Simulation summary

Q: What does PBEsol+D3 give for CdBe$_{2}$Se$_{2}$S [Cc] (remark: doubtful: it includes the strain energy of another functional's geometry)?
A: The CdBe$_{2}$S$_{3}$–CdBe$_{2}$Se$_{3}$ mixing energy (Cc endmembers as reference) is 3.768 meV atom⁻¹.